Computed values

| compound | symmetry | system | method | remark | result |
|---|---|---|---|---|---|
| otherwise Cl-covered Si(001)-2×1 | - | reaction H* + H* → H2(g) (recombinative desorption) at the two atoms of one dimer (Si-H and Si-H), 2.36 nm² cell | rev-vdW-DF2//r2SCAN+rVV10 | r2SCAN+rVV10 missed its lab check on barriers | reaction barrier 2.50 eV; reverse activation energy from the adsorbed products 0.58 eV |
| a-In-Ga-Zn-O (In:Ga:Zn = 1:2:1) containing an H_i defect | - | 171-atom supercell, sample 2 | HSE06 (relaxed in HSE06) | a learned potential made the glass; not checked against measurements; the RPA puts such levels lower in energy | (+1/-1) transition level below the conduction band minimum (most stable site for each charge state, hydride only for charge -1) -0.76 eV; (+1/-1) charge transition level below the conduction band minimum, between the most stable site of each charge state -0.42 eV |
| the gas-phase dissociation OCH2CF3⁻ → CF3⁻ + HCHO | - | parent molecule: 2,2,2-trifluoroethoxyl radical | ωB97M-V//ωB97X-D3(BJ) | not checked against measurements | D(0 K) 1.52 eV |
| *SiHN(C(CH3)(NCH3))(CH3) → *SiN(C(CH3)(NCH3))(CH3) + *H over Ru(10-11) | - | - | rev-vdW-DF2 | not checked against measurements | energy of reaction with all species adsorbed separately -0.54 eV |
| gaseous TaF5(thf) | - | name: pentafluoro(tetrahydrofuran)tantalum | ωB97M-V without VV10//ωB97X-D3(BJ) | - | permanent dipole moment (PDM) 6.67 D |
| amorphous InGaZnO4 | - | Ga atom (bonded to 5 O; 3.92 Å from the defect) at an O vacancy holding two H (charge 0; as two H on metals; the missing O was bonded to 1 In and 2 Ga; nearest metals Ga at 2.0 Å, Ga at 2.0 Å, In at 2.4 Å, Zn at 2.9 Å and Zn at 3.0 Å) | r2SCAN | not checked against measurements; a learned potential made the glass; with the core hole its sign may differ | Ga 1s binding energy shift in the initial-state approximation, relative to the Ga mean in the pristine film 0.03 eV; Ga 1s BE shift (initial state only, same atom, defective minus pristine) -0.06 eV |
| gaseous Si(vinyl)2 | - | name: divinylsilicon | binary-encounter-Bethe (BEB) theory on Hartree-Fock orbitals with an ωB97M-V threshold | not checked against measurements | maximum total electron ionization cross section σ_max 13.5 Å²; position of the maximum in the electron ionisation cross-section 65 eV |
| tricarbonyl(2,3-dimethylbutadiene)ruthenium adsorbed on bare RuAl(110) | - | coverage 1.00 per nm², reacted: split into RuC8H10O2 (on Al and Ru) and CO (on Ru), 1 Ru-C bond opened | r2SCAN+rVV10 | this method missed its lab check; other products may be lower | reactive adsorption energy relative to the gas-phase molecule (negative = exothermic) -4.64 eV |
| gas-phase oxygen atom transfer reaction MoOCl4 + CO → MoCl4 + CO2 | - | - | transition-state theory with Eckart tunneling on ωB97M-V//ωB97X-D3(BJ) | this method missed its lab check on rates; needs a change of spin, so may be far slower; a far lower saddle may exist | log10 of the per-collision reaction probability for the singlet pathway at 100 °C in the high-pressure limit -27.8; log10 of the per-collision reaction probability for the singlet pathway at 200 °C in the high-pressure limit -22.9; log10 of the per-collision reaction probability for the singlet pathway at 300 °C in the high-pressure limit -19.7; log10 of the per-collision reaction probability for the singlet pathway at 400 °C in the high-pressure limit -17.4 |
| alpha-cristobalite SiO2 (101) surface, single silanol coverage 4.9 /nm² | - | reaction O-InMe2* + O3 → O-InMe(CH2-OOOH)* (oxidant's insertion; following O-H* + InMe3 → O-InMe2* + CH4; the grafted In is bonded to one O and one OH of the surface), 1.63 nm² slab cell | RPBE//r2SCAN+rVV10 | not checked against measurements; one determinant describes ozone poorly | energy of the transition state above the separated reactants 0.87 eV; reverse activation energy 2.14 eV |
| 4H-SiC | P6_3mc, no. 186 | O_{i}-F_{C}, 4H polytype, charge 0, spin 1/2, on the quasi-cubic site of C, about Cs symmetry, nucleus: C with 4 Si at 1.87 to 1.89 Å, 4.54 Å from the atom with the most spin, mean of 2 alike | HSE06 | probably depends on the cell's size | carbon-13 contact hyperfine coupling 16.7 MHz; dipolar ¹³C hyperfine coupling constant T (A∥ = a_iso + 2T) 0.43 MHz; net unpaired spin inside the atomic Voronoi polyhedron 0.007 electrons; l = 0 projected spin population in the atom's PAW sphere 0.002 electrons; l = 1 component of the spin population in the atom's PAW sphere 0.003 electrons |
| *CH2C(O)O → *CH2CO + *O over Pt(111) | - | - | r2SCAN+rVV10//rev-vdW-DF2 | not checked against measurements | energy of reaction with all species adsorbed separately 0.09 eV |
| amorphous In-Ga-Zn oxide (In:Ga:Zn = 5:1:3) | - | O atom (bonded to 2 In, 1 Ga and 1 Zn; 3.29 Å from the defect) at an O vacancy (charge 0; the missing O was bonded to 2 In, 1 Ga and 1 Zn; nearest metals Ga at 1.7 Å, Zn at 1.7 Å, In at 2.5 Å, In at 3.0 Å and Ga at 3.5 Å) | HSE06 on r2SCAN geometries | such values missed their lab check; a learned potential made the glass | ¹⁷O QCC (C_Q) -3.03 MHz |
| t-phase Hf0.5Zr0.5O2 (P42/nmc) with 3.12% Zn (cation-site basis) and 1.56% compensating O vacancies (O-site basis) | - | film constrained in plane to the (001) net of the polar phase, biaxially strained by 0%, own lowest-energy orientation, alloy modeled by one Zr16Hf15ZnO63 SQS | r2SCAN+rVV10 | not checked against measurements | average high-frequency dielectric constant ε_∞ 4.87 |
| rock salt GaN with Nd on 4.17% of the cation sites | - | stress-free, one quasi-random Ga46Nd2N48 cell | PBEsol | not checked against measurements | a-axis lattice parameter 4.276 angstrom |
| amorphous Si3N4 with NH2 and NH surface densities of 4.3 and 4.3 nm⁻² | - | etch step (*N)2Si(OH)2 + H2O(g) → (*N)Si(OH)3 + *NH (H2O breaking the Si-N back bond; once the site has reacted with 1 H2O), Si center, neighbors before reaction O (1.63 Å), O (1.66 Å), N (1.75 Å) and N (1.79 Å), scission of the 1.75 Å bond, 1.16 nm² cell | HSE06-D3(BJ)//r2SCAN+rVV10 | not checked against measurements; its edge-sharing tetrahedra may be unusually reactive; one patch of a glass that a learned potential made; one site of one small amorphous model; the surface is metastable, as it has a lower form | ΔE_rxn from isolated reactants to product 0.11 eV |
| bare molybdenum(110) | - | dicarbonyl(methylcyclopentadienyl)(nitrosyl)molybdenum adsorbed on a full inhibitor layer of acetylacetone (enol) (bound by Hacac → C5H7O2* + ½ H2; 3.3 per nm²), in-plane cell area 1.54 nm², pressure of the gas 10 Pa | transition-state theory on r2SCAN+rVV10 | not checked against measurements; with estimated vibrations | log10 of the equilibrium fractional coverage by the intact molecule at 250 °C, ignoring reactions -8.6 |
| monoclinic ZrO2 | P21/c | Ge on Zr's site next to interstitial F, charge -1, on the O site with 3 Zr at 2.05 to 2.16 Å | r2SCAN | - | q_Bader(O) for one atom 3.7 Å from the defect center -1.33 e; q_Bader(O) for one atom 3.8 Å from the defect center -1.34 e; q_Bader(Zr) for one atom 3.9 Å from the defect center 2.67 e |
| amorphous multicomponent oxide with In, Ga and Zn cations in a mole ratio of 2:1:3 | - | O atom (neighbours Ga at 1.86 Å (which has 4 O), Zn at 2.10 Å (4 O), Zn at 2.19 Å (4 O), In at 2.19 Å (5 O); 2.37 Å from the defect) at an O vacancy (charge 0; the missing O was bonded to 2 In, 1 Ga and 1 Zn; nearest metals In at 1.9 Å, In at 2.2 Å, Ga at 2.4 Å, Zn at 3.0 Å and Zn at 3.4 Å) | r2SCAN | such values missed their lab check; a learned potential made the glass; includes a lasting rearrangement of the glass | ¹⁷O QCC (C_Q) -1.84 MHz; asymmetry parameter of the nuclear quadrupole interaction 0.77 |
| amorphous HfO2 with 6.7 OH per nm² | - | reaction Hthd → thd* + H* (by O-H scission; Hthd = 2,2,6,6-tetramethyl-3,5-heptanedione (enol)), 2.39 nm² cell | optB88-vdW//r2SCAN+rVV10 | not checked against measurements; one patch of a glass that a learned potential made; other bonds change too | energy of the adsorbed products relative to the separated reactants -1.82 eV |
| gas-phase reaction Li(OMe) → LiH + HCHO | - | - | PBE0-D3(BJ) | not checked against measurements | ΔH_298K for the reaction 239.6 kJ mol⁻¹; ΔS of reaction at T = 298 K and p = 1 bar 137 J/(mol K) |
| ZrSi | Cmcm | interstitial Zr, in an open site, not as a dumbbell, lowest such form found | r2SCAN + dilute-defect thermodynamics | not checked against measurements | apparent activation energy of defect formation at 300 °C in the perfectly stoichiometric compound 9.19 eV; effective formation energy at 300 °C with 0.2 at.% excess Si 10.83 eV; effective formation energy at 300 °C with 0.2 at.% excess Zr 6.92 eV |
| gaseous Ta(OEt)5 | - | name: pentaethoxotantalum | B2GP-PLYP-D3(BJ)//ωB97X-D3(BJ) | not checked against measurements | IE_v 9.57 eV; adiabatic ionization energy 8.08 eV |
| bare tungsten(110) | - | full inhibitor layer of (dimethylamino)dimethyl(octyl)silane (bound by SiMe2(nOct)(NMe2) → SiC11H26N* + CH3*), lateral cell area 1.48 nm², 1.3 molecules per square nanometre | optB88-vdW//r2SCAN+rVV10 | r2SCAN+rVV10 missed its lab check on layers' densities and losses; this form may be reached only by further steps | mean per-molecule reaction energy (ΔE) -2.83 eV; ΔE_rxn for re-adsorbing the most weakly bound molecule -2.57 eV |